Computed values

crystal; space group; system; theory; remark; result
rhombohedral AgCo4; R-3m; in the Co4Cu lattice; DFT-HSE06; -; net magnetic moment 1.45 μB per atom
tetragonal Al3Co3NbTa; P4mm; -; MS-B86bl; -; density of states within about 0.2 eV of the Fermi level 0.899 states/eV per atom
tetragonal ZnBa3P2O; P4/mmm; at p = 3 GPa; DFT-HSE06; -; mean electron effective mass 0.43 electron masses
orthorhombic HgCd3Te4; Fmm2; uniaxial strain ε = -0.75% along [110]; DFT-HSE06; -; mean electron effective mass 0.08 electron masses
TlYbO2; R-3m; -; DFT-PBEsol; without LO-TO splitting; highest zone-center phonon frequency 485 cm⁻¹
monoclinic Ni6PtCoSi8; Pm; -3% equibiaxial strain in (001), other strain components zero; DFT-r2SCAN; -; calculated band gap 0.00 eV
trigonal LiGeBiSe3; P3m1; P3m1-ordered, unlike-pair fraction 50%; MS1; doubtful: it includes the strain energy of another functional's geometry; energy relative to the P3m1 order with 33% unlike pairs -2.859 meV/atom
rhombohedral Ge5Si8C; R3m; -3% equibiaxial strain in (0001), other strain components zero; DFT-PBEsol; -; "density of states within about 0.4 eV of the Fermi level 0.106 states/eV per atom; energy relative to the unstrained cell 24.87 meV/atom; mean in-plane stress, positive in tension -7.109 GPa"